DFT results

1. Ti₃Se₂Te₄ in P3m1, No. 156, +4.5% uniaxial strain along [11-20]: vdW-DF density of states within about 0.2 eV of the Fermi energy 0.394 states/eV per atom